| Compound | Functional | Trap depth Et for the first electron [eV] | Structural relaxation energy associated with the first electron [eV] | U_eff [eV] |
|---|---|---|---|---|
| fourfold vacancy beside Mg in polar HfO2 at Δμ(O) = −2 eV | VASP (PBEsol, Makov-Payne) | 1.32 | 1.13 | 0.242 |